Simulation summary

r²SCAN gives SrLaScO4 (I4mm) an average electron effective mass of 0.77 m₀.

HSE06 + spin-orbit coupling predicts that RhSb2 (P21/c) has an average electron effective mass of 0.42 m₀.

r2SCAN+rVV10 gives Ag3Cr(NH3)6(CN)6·2H2O (P-1) an average electron effective mass of 4.60 m₀.

r2SCAN+U+rVV10 predicts that RbNiCrCl6 (P312) has an average electron effective mass of 17.00 m₀.